First-principles data

amorphous Si63B37 oxynitride with 31% N; r²SCAN (remark: a learned potential made the glass); static relative permittivity: 4.46
amorphous B-doped SiO$_2$ (17 cation % B); r²SCAN (remark: a learned potential made the glass); static relative permittivity: 3.77
a-Si$_{33.9}$Mg$_{1.8}$O$_{54.1}$N$_{10.3}$; r²SCAN (remark: a learned potential made the glass); static relative permittivity: 4.72
a-Si0.68Ca0.2B0.12O0.535N0.803; r²SCAN (remark: a learned potential made the glass); static relative permittivity: 9.16